formula & symmetry & case & functional & remark & net spin on the atom (in its Voronoi cell) [electrons] \\
\hline
monoclinic HfO2 & - & W–Lu defect pair (W_{Hf}–Lu_{Hf}), charge 0, spin 1/2, about C1 symmetry, nucleus: Lu with 7 O at 2.14 to 2.33 Å, part of the defect, 3.3 Å from the atom with the most spin & r2SCAN on HSE06 geometries & - & 0.001 \\
3C-SiC & - & substitutional Ag on the Si site (Ag_{Si}), 3C polytype, charge -1, spin 1, about C3v symmetry, nucleus: Si with 4 C at 1.82 to 1.89 Å, 1.82 Å from the atom with the most spin, mean of 3 alike & PBEsol on HSE06 geometries & - & 0.005 \\
monoclinic ZrO2 & P21/c & Nb–N defect pair (Nb_{Zr}–N_{O}), charge -1, spin 1/2, on the O site with 4 Zr at a mean 2.21 Å, about C1 symmetry, nucleus: Zr with 6 O at 2.07 to 2.31 Å and 1 N at 2.19 Å, 3.34 Å from the atom with the most spin & DD-PBE0 on HSE06 geometries & - & 0.015 \\
Si & - & Co–Sn defect pair (Co_{i}–Sn_{Si}), charge +1, spin 1, about C2v symmetry, nucleus: Si with 3 Si at 2.34 to 2.37 Å, 1 Co at 2.49 Å and 1 Sn at 2.57 Å, 2.49 Å from the atom with the most spin, mean of 2 alike & r2SCAN on HSE06 geometries & - & 0.049 \\
ordered Hf0.5Zr0.5O2 & Pc & Mg–La defect pair (Mg_{Hf}–La_{Hf}), polar orthorhombic phase, Hf and Zr in alternate (001) planes, charge 0, spin 1/2, about C1 symmetry, nucleus: Hf with 8 O at 2.04 to 2.58 Å, 2.58 Å from the atom with the most spin & r2SCAN on HSE06 geometries & a lower, rearranged state exists & -0.009 \\
cubic Y2O3 & Ia-3 & Hf on Y's site next to Hf on Y's site, charge -1, spin 1/2, on the Y site with 6 O at a mean 2.28 Å and the Y site with 6 O at a mean 2.28 Å, about C1 symmetry, nucleus: Y with 6 O at 2.22 to 2.40 Å, 3.8 Å from the atom with the most spin & PBEsol on HSE06 geometries & - & 0.137 \\